Simulation summary

solid C8H5F15Si (SMILES CC[Si](C(F)(F)C(F)(F)F)(C(F)(F)C(F)(F)F)C(F)(F)C(F)(F)F), crystalline molecular solid of P212121 symmetry, 4 formula units per primitive unit cell by rev-vdW-DF2 -> mean bond length ⟨d(Si–C)⟩ 1.932 Å, nearest F–H distance between neighboring molecules 2.47 Å, smallest intermolecular F–F separation 2.81 Å, nearest F–C distance between neighboring molecules 3.17 Å